DFT results

| compound | system | functional | remark | mean bond length ⟨r⟩ of the stretching bonds [angstrom] |
|---|---|---|---|---|
| amorphous SiO₂ after drying (1.4 free OH/nm², with strained, exposed Si) | band of the antisymmetric Si-C stretch of CH3 bonded to Si (mixed with the rock of CH3 bonded to Si; 2 modes per cell) at the reacting site after the step O-H* + SiMe3(NMe2) → O-SiMe3* + HNMe2, 1.5 nm² surface cell | rev-vdW-DF2 | one small patch, and a learned potential made the glass; the product may have lower forms | 1.870 |